| Crystal | System | Functional | Remark | Result |
|---|---|---|---|---|
| β-Ga2O3 (space group C2/m) doped with 3.2×10²¹ cm⁻³ F (5.56% substitution on the O sublattice) | periodic array of neutral dopants, site beside 3 Ga (1 of them tetrahedral), at the undoped r2SCAN lattice, site symmetry m, no spin-orbit coupling | HSE06 on r2SCAN geometries | not checked against measurements; another form is close in energy, and other methods may prefer it | electron Fermi energy referenced to the conduction band edge 1.969 eV |
| gas-phase protolysis WH2Cp2 + HI → WHCp2I + H2 | - | ωB97X-D3(BJ) | - | activation entropy at 298 K and 1 bar relative to the separated reactants on the singlet surface -135.6 J/(mol K); change in zero-point energy on going from the free reactants to the singlet transition state 4.8 kJ/mol |
| gas-phase dissociation MoCp(OH)2⁻ → Mo(OH)2⁻ + Cp | - | ωB97M-V//ωB97X-D3(BJ) | not checked against measurements | ΔE of dissociation at 0 K 3.54 eV |
| amorphous SiO2 with 4.1 OH per nm² | etch step (*O)2Si(OH)2 + HCl(g) → (*O)SiCl(OH)2 + *OH (HCl breaking the Si-O back bond), at a site where one Si atom starts bonded to O at 1.60, O at 1.63, O at 1.64, O at 1.64 Å, 1.45 nm² cell | transition-state theory on HSE06-D3(BJ)//r2SCAN+rVV10 | r2SCAN+rVV10 missed its lab check on barriers; one patch of a glass that a learned potential made; one site of one small amorphous model; the surface is metastable, as it has a lower form | log10 of the rate per empty site in s⁻¹ for gas-phase reactant at 1 Torr crossing the barrier at 25 °C -18.2; log10 of the rate per empty site in s⁻¹ for gas-phase reactant at 1 Torr crossing the barrier at 250 °C -9.4; log10 of the rate per empty site in s⁻¹ for gas-phase reactant at 1 Torr crossing the barrier at 600 °C -4.6; log10 k_ads→TS (s⁻¹) at 25 °C, adsorbed state as reactant -14.1; log10 k_ads→TS (s⁻¹) at 250 °C, adsorbed state as reactant -3.1; log10 k_ads→TS (s⁻¹) at 600 °C, adsorbed state as reactant 2.7 |
| the gas-phase ion-pair formation e⁻ + AlMe2(vinyl) → AlMe2⁺ + C2H3⁻ + e⁻ | - | r2SCAN-D4//ωB97X-D3(BJ) | not checked against measurements | reaction threshold energy from thermochemistry at 0 K 9.42 eV |
| c-boron nitride | interstitial Zr (Zr(i)) diffusion, path: the lowest for long-range travel, charge +2 | HSE06 | not checked against measurements | ΔP_min, lowest principal value of the transition-state elastic dipole tensor less the orientational average of the ground-state one (P > 0 for expansion) -16.6 eV; ΔP2 (ΔP1 ≤ ΔP2 ≤ ΔP3), principal values of the saddle-point elastic dipole minus the orientation-averaged ground-state dipole, positive = expansive -6.9 eV; highest principal value of the activation elastic dipole tensor (saddle point minus orientation-averaged ground state, positive for expansion) 8.6 eV |
| gas-phase dissociative electron attachment e⁻ + Ru(CO)3(tBu-dad) → Ru(CO)2(tBu-dad)⁻ + CO | tBu-dad: 1,4-di-tert-butyl-1,4-diazabutadiene | B2GP-PLYP-D3(BJ)//ωB97X-D3(BJ) | not checked against measurements; spin-contaminated | reaction threshold energy from thermochemistry at 0 K -0.63 eV |
| Pca2_1 HfO2:Si with 3.12% Si on the cation sublattice and 3.12% uncompensated O vacancies on the O sublattice | stress-free, one quasi-random Hf31SiO62 cell, single domain, axis 1 the long one and 3 along the polarization as counted from fluorite | r2SCAN+rVV10 | - | clamped-ion term e33^(0) 0.59 C m⁻²; e33 (internal-strain contribution) -2.18 C m⁻²; clamped-ion elastic constant C33 445 GPa |